Simulation summary

The reaction ZrCl4 → ZrCl3* + Cl* (dissociative adsorption) on (0001)-oriented SiO2 in the α-quartz phase with an uncovered, siloxane-bridged surface (computational cell spanning 1.44 nm^2) was studied in transition-state theory on HSE06-D3(BJ)//r2SCAN+rVV10 with a ωB97M-V cluster correction (remark: r2SCAN+rVV10 missed its lab check on barriers; may be largely strain), where its log10(k/s⁻¹) from the adsorbed state at 300 °C equals -21.2 and its log10(k/s⁻¹) from the adsorbed state at 400 °C equals -16.3.
Within transition-state theory on rev-vdW-DF2//r2SCAN+rVV10, the reaction GeH3* → GeH2* + H* (decomposition of an adsorbed fragment; the group's H moves to a surface Si atom that is two bonds from its site, and its Ge atom bonds to a surface Si atom that is bonded to its site) at two neighbouring rebonded atoms at a step's foot (Si-GeH3 and Si-H) on otherwise uncovered (2×1) Si(001) with SB steps in the rebonded configuration (4.73 nm² simulation cell) (remark: r2SCAN+rVV10 missed its lab check on barriers; a bare dimer is flat rather than buckled in some state; a spin crossing wasn't calculated; its electronic state is in doubt; the steps were kept buckled, though a level form with spins is lower in some methods) is found to have a log10 of the rate constant in s⁻¹ at 400 °C of 9.3, a log10 of the rate constant in s⁻¹ at 600 °C of 10.1, a log10 of the rate constant in s⁻¹ at 800 °C of 10.6 and a log10 of the rate constant in s⁻¹ at 1000 °C of 10.9.
The etch step (*N)3SiF + HCl(g) → (*N)2SiClF + *NH (HCl breaking the Si-N back bond) on (10-10) surface of β-Si3N4 terminated by NH2 (4.5 nm⁻²) and NH (4.5 nm⁻²) (lateral cell size: 1.32 nm²) was studied in transition-state theory on RPBE//r2SCAN+rVV10 (remark: r2SCAN+rVV10 missed its lab check on barriers; a higher saddle may lie on the way; a proton is already shared or passed in the adsorbed state), where its log10(k/s⁻¹) for barrier crossing from the adsorbed state at 25 °C equals -22.4, its log10(k/s⁻¹) for barrier crossing from the adsorbed state at 250 °C equals -7.4 and its log10(k/s⁻¹) for barrier crossing from the adsorbed state at 600 °C equals 0.6.
The etch step (*Ge)SiF3 + HF(g) + H2O(g) → *GeH + H2O(g) + SiF4(g) (HF breaking the last Si-Ge back bond, with H2O as the proton's relay; once the site has reacted with 2 HF) on Si0.5Ge0.5(100) (2×1) reconstruction with one H on each atom of the dimers (bonded neighbors of one Si in the initial state: F (1.58 Å), F (1.59 Å), F (1.59 Å), Ge (2.37 Å), lateral cell area 1.22 nm²) was studied in transition-state theory on r2SCAN+rVV10 (remark: this method missed its lab check on barriers; a lower path may exist; one random arrangement of the alloy), where its log10(k/s⁻¹) from the adsorbed state at 25 °C equals -6.5, its log10(k/s⁻¹) from the adsorbed state at 250 °C equals 0.8 and its log10(k/s⁻¹) from the adsorbed state at 600 °C equals 4.7.
The reaction Ga(C2H5)2* → GaC2H5* + H* + C2H4(g) (β-hydride elimination; the group's β H atom goes to a surface In atom that is bonded to its site) at two bonded surface atoms (In-H and As-Ga(C2H5)2) on otherwise uncovered (110) surface of InAs (1.57 nm² simulation cell) was studied in transition-state theory on ωB97M-V//r2SCAN+rVV10 (remark: not checked against measurements), where its log10 of the rate constant in s⁻¹ at 400 °C equals -1.4, its log10 of the rate constant in s⁻¹ at 550 °C equals 1.2 and its log10 of the rate constant in s⁻¹ at 700 °C equals 3.0.
Within transition-state theory on rev-vdW-DF2//r2SCAN+rVV10, the reaction SH* → S* + H* (decomposition of an adsorbed fragment; the group's H moves to a surface Ge atom that is two bonds from its site, and its S atom bonds to a surface Ge atom that is bonded to its site) at the two atoms of one dimer (Ge-SH and Ge-H) on otherwise clean germanium (001)-(2×1) surface (2.56 nm² simulation cell) (remark: r2SCAN+rVV10 missed its lab check on barriers; may be too high, as neighbouring dimers tilt alike at a saddle; this method's largest rise lies between other states) is found to have a log10 of the rate constant in s⁻¹ at 300 °C of 3.0, a log10 of the rate constant in s⁻¹ at 400 °C of 4.4 and a log10 of the rate constant in s⁻¹ at 500 °C of 5.4.
The reaction O-H* + (O)2SiCl2* → (O)3SiCl* + HCl (later ligand exchange; following O-H* + SiCl4 → O-SiCl3* + HCl and then O-H* + O-SiCl3* → (O)2SiCl2* + HCl; the grafted Si is bonded to two O of the surface) on (0001) surface of α-Al2O3, hydroxylated with 15.3 bridging OH per nm² (computational cell spanning 1.37 nm^2) was studied in transition-state theory on rev-vdW-DF2//r2SCAN+rVV10 (remark: r2SCAN+rVV10 missed its lab check on barriers; the products lie above the transition state), where its log₁₀(k/s⁻¹) for barrier crossing at 100 °C equals 7.8, its log₁₀(k/s⁻¹) for barrier crossing at 200 °C equals 8.8, its log₁₀(k/s⁻¹) for barrier crossing at 300 °C equals 9.5 and its log₁₀(k/s⁻¹) for barrier crossing at 400 °C equals 9.9.
Within transition-state theory on r2SCAN+rVV10, the reaction SiH3(NiPr2) → SiH3* + NiPr2* (dissociative adsorption) on adsorbate-free W(110) (1.13 nm² simulation cell) (remark: this method missed its lab check on barriers) is found to have a log10(k/s⁻¹) from the adsorbed state at 100 °C of 5.7, a log10(k/s⁻¹) from the adsorbed state at 200 °C of 7.2, a log10(k/s⁻¹) from the adsorbed state at 300 °C of 8.2 and a log10(k/s⁻¹) from the adsorbed state at 400 °C of 8.9.